With r2SCANh, we obtain for Al2GaInSb4 [I-42m] (remark: doubtful: it includes the strain energy of another functional's geometry) an energy of mixing from InAlSb2 and GaAlSb2 in the P-4m2 structure of -0.756 meV/atom.

Calculations on Fe3CrCo2O8 [R-3m] with rigid-ion Morse (force field) (remark: not the ground state) yield a transverse speed of sound in a polycrystal of 3.685 km/s and an elastic Debye temperature of 563.6 K.

Calculations on the (11-20) CuPt-ordered Ga2AsSb surface [R3m] (8.3 Å film) with RPBE (remark: doubtful: it includes the strain energy of another functional's geometry) yield a surface energy of 0.31 J/m2.

Calculations on the (11-20) surface of 2H-CuAlO2 [P63/mmc] (4.3 Å film) with PBEsol yield a surface energy of 1.58 J/m2.

Calculations on the (11-20) WSiC2 surface [P3m1] (6.2 Å film) with PBEsol yield an electron affinity of 4.60 eV.

Calculations on Ge substituting for P (site 2 of 2) in Al2PSb [Ima2] (1 in 8) with PBE yield a lattice constant a of 8.246 Å, a lattice constant b of 8.345 Å, a lattice constant c of 11.83 Å, a mean distance from the doped site to its 4 nearest neighbours of 2.508 Å and a change in volume per atom of 0.798 %.

With PBEsol, we obtain for the (100) surface of In3PAsSb [Imm2] (6.6 Å film) an ionization energy of 4.65 eV.

Calculations on the (100) MoWN2 surface [Imm2] (7.1 Å film) with PBE yield a work function of 4.50 eV.

Calculations on the neutral platinum vacancy (V_Pt) in Pt2HfSe6 [P-3m1] (36-atom cell) with PBE+D3(BJ) yield a density of states within about 0.4 eV of the Fermi level of 0.246 states/eV per atom.

Calculations on tungsten-site niobium (Nb_W) in WZrLi2O6 [R3] (1 in 4) with PBEsol yield a net spin moment of the cell of 0.999 μB and a largest spin moment on one atom of 0.150 μB.

Calculations on InScY2N4 [C2/m] with HSE03 yield a calculated smallest direct gap of 2.237 eV.

Calculations on AlBNAs [P-6m2] with PBE+D3(BJ) yield a volume of 15.2 Å³/atom.

With HSE06, we obtain for sulfur-site selenium (Se_S) (site 3 of 3) in Mo4S3Te5 [Pm] (1 in 6) a calculated widest gap near the Fermi level of 0.989 eV and a calculated gap between filled and empty levels of 0.989 eV.

With MS2, we obtain for TaVP2O10 [Cm] (remark: doubtful: it includes the strain energy of another functional's geometry) an energy of mixing from VPO5 and TaPO5 in the C2/m structure of 12.60 meV/atom.

Calculations on the (010) face of HfZrO4 (HZO) [P21/m] (5.4 Å film) with HSE06@PBE yield a calculated band gap of 5.00 eV.

With PBE, we obtain for NiPdSi2 [P21/m] (remark: doubtful: it includes the strain energy of another functional's geometry) an energy of formation of -0.46 eV/atom.

With PBE, we obtain for the (11-20) SnGeSTe surface [R3m] (6.2 Å film) an electron affinity of 4.07 eV.

With rev-vdW-DF2, we obtain for Ge2SeTe [P21/m] a calculated band gap of 0.17 eV.

Calculations on a neutral Ti-on-V antisite in TiVGe4 [F222] (36-atom cell, from the pure elements) with r2SCAN+SOC (remark: doubtful: it includes the strain energy of another functional's geometry) yield a defect formation energy of -0.95 eV.

With PBE, we obtain for zirconium-site molybdenum (Mo_Zr) in ZrHfN2 [R-3m] (1 in 7) (remark: doubtful: it includes the strain energy of another functional's geometry) a substitution energy of 3.02 eV.

Calculations on MoWS3Se [Cm] with r2SCAN+D3(BJ) yield a volume of 18.6 Å³/atom.

With PBEsol, we obtain for NaLiY2S4 [C2/m] a mean electronic relative permittivity of 5.730 and a long-wavelength refractive index (mean over directions) of 2.394.

With rev-vdW-DF2, we obtain for Cr substituting for Ge in GeSe2 [P-3m1] (1 in 9) (remark: doubtful) a density of states within about 0.4 eV of the Fermi level of 0.419 states/eV per atom and a spin polarisation near the Fermi level of -1.19 %.

With LDA, we obtain for GaAlIn2Sb4 [I-42m] an energy of mixing from InAlSb2 and InGaSb2 in the P-4m2 structure of 1.319 meV/atom.

With MACE-MPA-0 (machine-learned potential), we obtain for the neutral silicon vacancy (V_Si) in B27 titanium monosilicide (32-atom cell, Ti-rich) a defect formation energy of 0.75 eV.

With LDA, we obtain for the (110) L10 FeNi surface (7.0 Å film) a net moment of 1.64 μB/atom.

Calculations on PtSeTe [P3m1] with PBE (remark: doubtful: it includes the strain energy of another functional's geometry) yield an energy of formation of -0.31 eV/atom.

With PBE, we obtain for a neutral Se-on-S antisite (next to 1 Cd and 3 Hg) in Cd4Hg2S3Se3 [P3m1] (36-atom cell, from the pure elements) a defect formation energy of -0.10 eV.

Calculations on Sn2SeS [P4/mmm] with SevenNet-0 (machine-learned potential) yield a volume of 26.4 Å³/atom.

Calculations on the (110) NiTaSi surface [F-43m] (7.9 Å film) with PBEsol yield a mean distance to the nearest neighbour of 2.371 Å, a distance between the film's outermost nuclei of 6.190 Å and a shortest distance between two atoms of 2.300 Å.

With r2SCAN+D3(BJ)-ATM, we obtain for the (110) InSc3N4 surface [P4/mmm] (4.6 Å film) a calculated band gap of 1.46 eV.

With LDA, we obtain for the (110) TaNb2CN2 surface [I4mm] (6.6 Å film) a density of states within about 0.2 eV of the Fermi level of 0.522 states/eV per atom.